Within PET-OMAD-S (machine-learned potential), LuIn$_{6}$GaN$_{8}$ (P3m1) (remark: without LO-TO splitting) is found to have a top optical phonon of 625 cm-1.
Ruddlesden-Popper barium orthostannate (I4/mmm) (sheared by +1.5% between the [001] and [100] axes) was studied in CHGNet 0.3.0 (machine-learned potential) (remark: without LO-TO splitting), where its top optical phonon equals 510 cm-1.
Sr$_{2}$SnO$_{4}$ (strontium orthostannate) (Cmce) ((100) biaxial strain, ε = -2%) was studied in DFT-HSE06 (remark: without LO-TO splitting), where its top optical phonon equals 785 cm-1.
Within DFT-PBEsol, Ta$_{5}$Ru (Cmmm) (uniaxial strain ε = +3% along [100]) (remark: without LO-TO splitting) is found to have a top optical phonon of 200 cm-1.
BaCF (C2/m) ((001) biaxial strain, ε = +2.4%) was studied in DFT-PBEsol (remark: without LO-TO splitting), where its top optical phonon equals 1860 cm-1.
Within DFT-r2SCAN, GeCu$_{2}$O$_{4}$ (C2/c) (+2.4% strain along [100], no Poisson relaxation) (remark: without LO-TO splitting) is found to have a top optical phonon of 758 cm-1.
Within DFT-PBEsol, Hf$_{2}$ZrAl$_{3}$ (Cmmm) (keeping the Hf$_{2}$ZrIn$_{3}$ lattice) (remark: without LO-TO splitting) is found to have a top optical phonon of 243 cm-1.
InGa2AlP2As2 (Cm) was studied in SevenNet-0 (machine-learned potential) (remark: without LO-TO splitting), where its top optical phonon equals 377 cm-1.
Sc$_{4}$Se$_{3}$STe$_{2}$ (C2) ((010) biaxial strain, ε = -1%) was studied in DFT-r2SCAN (remark: without LO-TO splitting), where its top optical phonon equals 294 cm-1.
Cu2Bi2O2SSe (P4mm) (-2.4% uniaxial strain along [001]) was studied in rVV10 (remark: without LO-TO splitting), where its top optical phonon equals 402 cm-1.
Within DFT-PBEsol, SrN3Br (P21/m) (remark: without LO-TO splitting) is found to have a top optical phonon of 2143 cm-1.
LuInSe$_{2}$ (R3m) was studied in HISS (remark: without LO-TO splitting), where its top optical phonon equals 171 cm-1.
Within PET-MAD-S 1.6 (machine-learned potential), NaRhS$_{2}$ (R$\bar{3}$m) (remark: without LO-TO splitting) is found to have a top optical phonon of 352 cm-1.
ordered Bi$_{2}$Se$_{0.5}$Te$_{2.5}$ (R$\bar{3}$m) (uniaxial strain ε = +1.6% along [1$\bar{1}$00]) was studied in DFT (LDA) (remark: without LO-TO splitting), where its top optical phonon equals 148 cm-1.
Within DFT-r2SCAN, LaSF (lanthanum fluorosulfide) (R$\bar{3}$m) (remark: without LO-TO splitting) is found to have a top optical phonon of 380 cm-1.
B$_{4}$P$_{3}$Sb (Amm2) was studied in DFT-PBEsol (remark: without LO-TO splitting), where its top optical phonon equals 786 cm-1.